Simulation summary

Al3CuPtRh in #99 | PET-OMat-S (machine-learned potential) (remark: doubtful: the cell is unstable against strain in DFT) | bulk modulus 157 GPa
TiHfCN in #123, constrained to the HfZrCN lattice | DFT-r2SCAN | density of states within about 0.2 eV of the Fermi level 0.320 states/eV per atom | mean Fermi velocity 6.347 10⁵ m/s | Drude plasma energy (mean over directions) 5.445 eV | Drude plasma energy (in the basal plane) 5.361 eV | Drude plasma energy (along c) 5.610 eV | resistivity times mean free path, ρλ (mean over directions) 11.22 10⁻¹⁶ Ω m²
VWN in #129 | PET-OMAD-S (machine-learned potential) | bulk modulus 303 GPa
calcium cyanamide in #166 | DFT-PBEsol | electron effective mass 0.60 m_e